First-principles data

mBJ predicts that Ca1 O3 Pd1 [P63/mmc] (under 12 GPa) has a hole mass (harmonic mean over directions) of 2.396 m_e.

mBJ gives Ba3PbW2O6F8 [P1] (on the lattice of Ba3CaW2O6F8) a hole mass (harmonic mean over directions) of 4.325 m_e.

DFT (PBEsol) predicts that Li2LaSbTe3S [Pm] has a hole mass (harmonic mean over directions) of 0.280 m_e.

r²SCAN+D3(BJ) predicts that Na1 Nb1 S2 [P-6m2] ((0001) in-plane biaxial strain of -2%) has a hole mass (harmonic mean over directions) of 0.698 m_e, an energy relative to the unstrained cell of 9.921 meV/atom and a mean in-plane stress, positive in tension of -4.644 GPa.